cyclo[C(CH2CH3)CHCH(O)CHCH](ad) → C5H4Et(ad) + O(ad) on ruthenium (10-11) / harmonic transition-state theory on optB88-vdW//rev-vdW-DF2 (remark: the same calculation in rev-vdW-DF2 missed its lab check on barriers) / log10 of the forward rate constant in s⁻¹ at 200 °C: 8.3 / log10 of the forward rate constant in s⁻¹ at 300 °C: 9.3 / log10 of the forward rate constant in s⁻¹ at 400 °C: 9.9 / log10 of the reverse rate constant in s⁻¹ at 300 °C, per site at unit coverages: -1.3
zinc blende InSb in F-43m, #216, N_{i} / DD-RSH-CAM (remark: an unsure finite-size correction; a lower state may be missing; this method missed its lab check on levels) / no-phonon line energy for electron trapping by the defect in charge state +1: 0.27 eV / Franck–Condon shift for electron capture at charge +1: 0.61 eV
gas-phase ion-pair formation e⁻ + HNEtMe → CH3NHCHCH3⁺ + H⁻ + e⁻, parent molecule: ethylmethylamine / ωB97M-V//ωB97X-D3(BJ) (remark: not checked against measurements) / Eth (thermochemical, 0 K): 8.34 eV
CO on amorphous Si3N4 bearing NH2 and NH at 4.3 and 4.3 per nm², respectively, intact molecule, surface coverage 0.86 nm^-2 / RPBE-D3//r²SCAN+rVV10 (remark: not checked against measurements; one small patch, and a learned potential made the glass; the surface is metastable, as it has a lower form; at best metastable, as a reacted form is lower in r2SCAN+rVV10) / electronic adsorption energy ΔE_ads, exothermic negative: -0.25 eV
SiF2_ad → SiF_ad + F_ad on RhSi(011) (MnP-type, Si-terminated, axes b < a < c) / RPBE//rev-vdW-DF2 / energy barrier for the surface reaction from the adsorbed initial state: 0.51 eV / transition-state energy referenced to the vapor-phase reactant: -1.43 eV
amorphous InGaZn4O7 capped with amorphous Al2O3, Zn atom (bonded to 3 O at 1.86 to 1.92 Å; 1.8 Å from the defect's centre; at the interface) at an O vacancy with added 2 H (charge +4; 0.3 Å into the amorphous InGaZn4O7 from the interface) in a stack / PBEsol ΔSCF on HSE06 geometries (remark: atoms' shifts narrowly missed their lab check; one small model of the interface; includes a wider rearrangement of the stack; atoms move off their sites; the passivant doesn't stay bonded at the defect) / Zn 2p binding energy shift relative to the average inside the defect-free amorphous InGaZn4O7: 1.69 eV / Zn 2p core-level shift in the initial-state approximation, relative to the average for atoms inside the amorphous InGaZn4O7 in the absence of the defect: 1.56 eV / core-hole screening part of the zinc 2p XPS peak shift from the mean position inside the defect-free amorphous InGaZn4O7 layer: 0.13 eV
amorphous In-Ga-O with In:Ga = 1:1, metal atom (of those within 4 Å) whose 1s level changes most at interstitial H (charge +1) / HSE06 ΔSCF on r²SCAN geometries (remark: not checked against measurements; a learned potential made the glass; without the cell's charged background, about 0.2 eV higher per unit of positive charge; some sites include a lasting rearrangement of the glass) / avg. ΔBE(Ga 2p) (6 Ga sites, vs. mean Ga BE of the defect-free film): 0.26 eV / Ga 2p binding energy minus its mean value in the defect-free film (minimum over 6 Ga sites): -0.19 eV / Ga 2p chemical shift with respect to the average Ga 2p binding energy in the defect-free film, highest of 6 sites where that atom is gallium: 0.61 eV / avg. ΔBE(In 3d) (10 In sites, vs. mean In BE of the defect-free film): 0.41 eV / In 3d binding energy minus its mean value in the defect-free film (minimum over 10 In sites): 0.00 eV / In 3d chemical shift with respect to the average In 3d binding energy in the defect-free film, highest of 10 sites where that atom is indium: 0.78 eV
otherwise hydrogen-covered 4H-SiC(0001), reaction CH3Cl(g) → CH3* + Cl* (dissociative adsorption) at two neighbouring top atoms (bare Si and bare Si), periodic surface cell, 0.98 nm² / r²SCAN+rVV10 (remark: not checked against measurements; its electronic state is in doubt) / E_ads before reaction (negative = bound): -0.30 eV / overall reaction energy, from the separated reactants to the product: -4.91 eV
surface reaction CH3N(CH3)CHO_ads → CH3N(CH3)CO_ads + H_ads on single-crystal Cu(111) / RPBE//rev-vdW-DF2 (remark: not checked against measurements) / energy change of the surface reaction, each species adsorbed on its own: 0.52 eV
the aqueous cleavage of the Ga-O bond of Ga(OH)2(H2O)-OSi(OH)3 (a cluster model of a silicate of Ga) by water, 3 further explicit waters, in pure water, hydrolysis / LC-ωPBE-D3(BJ)/SMD//B3LYP-D4 (remark: this method missed its lab check; includes the metal's uptake of water; the metal may hold too few waters; forms with a further bridge, which can be much lower, were left out) / relative Gibbs energy of the pre-reactive complex (25 °C, separated reactants as zero): -16.2 kJ/mol / free energy of the product complex with respect to the isolated reactants at 25 °C: 3.3 kJ/mol
diamond cubic Si in Fd-3m, Sn on Si's site next to interstitial N, charge 0, spin 1/2, about Cs symmetry, nucleus: Si with 1 N at 1.76 Å, 3 Si at 2.32 to 2.65 Å and 1 Sn at 2.63 Å, 2.65 Å from the atom with the most spin / r²SCAN on HSE06 geometries (remark: sensitive to the k-mesh) / net unpaired spin inside the atomic Voronoi polyhedron: 0.036 electrons
oxygen interstitial defect in a-In-Ga-O, In/Ga = 3/1, at a site where it rests at charge 0 as a peroxide ion, with O bonded to In at 2.13 Å, In at 2.32 Å, In at 2.38 Å, and O bonded to In at 2.14 Å, In at 2.15 Å, Fermi level at the conduction band minimum, against ½O2 / HSE06 (relaxed in HSE06) (remark: a learned potential made the glass; not checked against measurements, and a related check on crystals missed; one site in one model) / E_form, charge state 0: 1.22 eV
SiO2 in P3121, α-quartz structure, in biaxial tension in (0001), equal strains in the plane, free along its normal / DFT-r2SCAN / true stress averaged over the two in-plane directions at ε_biax = 14%: 16.2 GPa / true stress averaged over the two in-plane directions at ε_biax = 16%: 18.9 GPa / true stress averaged over the two in-plane directions at ε_biax = 18%: 21.8 GPa / true stress averaged over the two in-plane directions at ε_biax = 20%: 24.6 GPa / true stress averaged over the two in-plane directions at ε_biax = 22%: 27.5 GPa / true stress averaged over the two in-plane directions at ε_biax = 24%: 30.8 GPa
bond scission in CH2C(C)N* yielding CH2CC* + N* on hexagonal MoSi2(10-11) terminated by Si atoms / harmonic transition-state theory on rev-vdW-DF2 (remark: this method missed its lab check on barriers) / log10 of the forward rate constant in s⁻¹ at 200 °C: -2.0 / log10 of the forward rate constant in s⁻¹ at 300 °C: 0.7 / log10 of the forward rate constant in s⁻¹ at 400 °C: 2.7 / log10 of the reverse rate constant in s⁻¹ at 300 °C, per site at unit coverages: 6.5
Nb in Im-3m, #229, hop of a single Zn impurity into an adjacent Nb vacancy, 2.86 Å hop along (0.5, 0.5, 0.5) in fractional coordinates / RPBE + a wind-force scattering model (remark: the same calculation in r2SCAN missed its lab check; its sign is often wrong in transition metals) / K (= Z*w·ρ, j ∥ jump direction, negative along the electron flow): 51 μΩ cm
low-density amorphous InGaZnO4 (4.75 g/cm³), O atom (bonded to 2 In and 1 Zn; 3.81 Å from the defect) at an O vacancy (charge 0; the missing O was bonded to 2 In, 1 Ga and 1 Zn; nearest metals Ga at 2.0 Å, Zn at 2.5 Å, In at 2.6 Å, In at 2.9 Å and Zn at 3.3 Å) / DFT-r2SCAN (remark: such values missed their lab check; a learned potential made the glass) / oxygen-17 quadrupolar coupling C_Q: 4.89 MHz / quadrupole asymmetry parameter η: 0.83
gaseous antimony tribromide (SbBr3), Sb atom (bonded to 3 Br), free gas-phase molecule / RPBE ΔSCF on r²SCAN+rVV10 geometries (remark: its lab check passed, but lacked some of these elements; its calibration, in a metal, may not carry over) / Sb 3d5/2 ionization potential (IP, relative to vacuum, aligned to one experimental line): 537.03 eV
α-Al2O3(0001) (initially bare) after replacement of 2.9 O/nm² with 2 F per O, reaction O(surface) + 2 HF(g) → 2 F(surface) + H2O(g), 1.37 nm^2 surface supercell / HSE06//r²SCAN+rVV10 (remark: not checked against measurements) / mean energy of reaction for building up this coverage from zero: -2.72 eV / average reaction energy from 0.7 per nm² to this coverage: -2.81 eV
zinc blende GaAs in F-43m, #216, Cd_{Ga}, defect charge -1, carrier-phonon scattering not included / PBEsol (partly with r²SCAN force constants) + T-matrix and Boltzmann transport (remark: the same calculation in r2SCAN missed its lab check on dopants that give free carriers; the defect's scattering is probably a little low) / κph (T = 300 K, n_def = 1 × 10¹⁷ cm⁻³): 35.9 W/(m K) / lattice component of the thermal conductivity at 300 K with 1 × 10¹⁸ defects per cm³: 35.4 W/(m K) / κ_lat(300 K) at a defect concentration of 1×10¹⁹ cm⁻³: 32.4 W/(m K) / κph (T = 300 K, N_def = 1 × 10²⁰ cm⁻³): 23.6 W/(m K) / kL (300 K, defect conc. 1e21 cm⁻³): 12.8 W/(m K)
monoclinic HfO2 in P21/c, #14, C_{i}, charge state +3, total spin 1/2, approximate point group C1 / DFT-HSE06 (remark: this charge is never the stable one) / total carbon spin population: 0.60 electrons / total hafnium spin population: 0.04 electrons / total oxygen spin population: 0.36 electrons
Ru(acac)(CO) adsorbed on Ru/Si-terminated CsCl-type RuSi(110), acac: acetylacetonate / r²SCAN+rVV10//rev-vdW-DF2 (remark: the same calculation in rev-vdW-DF2 missed its lab check) / formation energy relative to Ru(s), CH4(g), H2O(g) and H2(g): 6.82 eV
tetragonal (P42/nmc) ZrO2 with Sc on 3.12% of the cation sites and F on 1.56% of the anion sites, stress-free, one quasi-random Zr31ScO63F cell / HSE06 on r²SCAN+rVV10 geometries (remark: not checked against measurements) / ΔE_HOMO relative to the polar Pca2_1 phase, aligned at the anions: -0.17 eV / E_CBM − E_CBM(polar Pca21 phase), aligned at the anions: -0.01 eV
AlN(0001) with 0.75 ML NH2 and 0.25 ML NH3 together capping every top Al atom, F atom (bonded to Al of the surface; accepting an H bond from N) of reacted XeF2 (split into Xe (with no bond to the surface), F (with no bond to the surface) and F (on Al)), 1.00 nm⁻² coverage / r²SCAN ΔSCF on r²SCAN+rVV10 geometries (remark: not checked against measurements; the slab has an unscreened polarization field; other products may be lower) / ΔBE(F 1s) vs. F bonded to Xe in XeF2(g): -2.54 eV / F 1s initial-state shift vs. Xe-bound F in XeF2(g): -1.89 eV / final-state term of ΔBE(F 1s) vs. gas-phase XeF2 (reference F bonded to Xe): -0.65 eV
single Ti adatom on the Si-terminated (111) surface of C54-TiSi2, ideal cut, with a the shortest axis and c the longest / DFT-PBEsol (remark: not checked against measurements; uses lower magnetic states in which it wasn't relaxed; another, rearranged cut of this plane is lower) / effective formation energy with chemical potentials set by the stoichiometric bulk crystal at 300 °C: 1.34 eV
gas-phase ion-pair formation e⁻ + GaMePh → GaPh⁺ + CH3⁻ + e⁻ / PBE0-D3(BJ)//ωB97X-D3(BJ) (remark: not checked against measurements) / Eth (thermochemical, 0 K): 9.02 eV
Ga-doped monoclinic HfO2 (P21/c) with Ga on 18.8% of cation sites and charge-compensating vacancies on 4.69% of O sites, zero pressure, one Hf26Ga6O61 SQS / DFT (LDA) (remark: not checked against measurements) / average high-frequency dielectric constant ε∞: 4.78
an adlayer of atomic N on Ni-terminated δ-Ni2Si(100) (axes b < a < c), 1.05 nm² cell / rev-vdW-DF2 / electron work function at a surface coverage of 1.0 nm⁻²: 5.05 eV / mean net charge per adsorbate from Bader analysis, coverage 1.0 per nm²: -1.41 e / electron work function at a surface coverage of 3.8 nm⁻²: 5.32 eV / mean net charge per adsorbate from Bader analysis, coverage 3.8 per nm²: -1.43 e
gas-phase dissociation Ta(NEt)Br3 → TaBr3 + NEt / PBE0-D3(BJ)//ωB97X-D3(BJ) (remark: not checked against measurements; a ground state's spin is unsure) / bond cleavage energy at 0 K: 6.14 eV
Ru2Al3 in I4/mmm, Al on Ru's site paired with one Ru vacancy / DFT-r2SCAN (remark: this method missed its lab check on diffusion in compounds; uses lower magnetic states in which it wasn't relaxed) / effective E_f of the defect in stoichiometric material at 300 °C: 3.60 eV
CH3C(CH2)N on the Si-terminated (111) surface of CoSi2 / rev-vdW-DF2 / net charge of the adsorbed species by Bader analysis: -1.27 e / ΔWF on adsorption, 1.12 nm² per adsorbate: -0.83 eV / highest harmonic vibrational frequency of the adsorbate: 3040 1/cm
amorphous multicomponent oxide with In, Ga and Zn cations in a mole ratio of 1:1:4, O atom (of a hydroxyl; neighbours Zn at 1.96 Å (which has 4 O), Zn at 2.01 Å (4 O), In at 2.36 Å (5 O); H at 0.980 Å; 0.98 Å from the defect) at interstitial H (charge +1; as a hydroxyl; nearest metals Zn at 2.3 Å, Zn at 2.4 Å, Zn at 2.5 Å, Zn at 2.6 Å and In at 2.7 Å) / LAK on r²SCAN geometries (remark: such values missed their lab check; a learned potential made the glass) / oxygen-17 quadrupolar coupling C_Q: -5.55 MHz / quadrupole asymmetry parameter η: 0.12
the gas-phase reaction AlCl3(thf) → AlCl3 + THF, thf: tetrahydrofuran / a collision-limit estimate on PBE0-D3(BJ) (remark: not checked against measurements) / log10 of an upper bound on the high-pressure rate constant in s⁻¹ at 200 °C: 1.8 / log10 of an upper bound on the high-pressure rate constant in s⁻¹ at 300 °C: 4.7 / log10 of an upper bound on the high-pressure rate constant in s⁻¹ at 400 °C: 6.7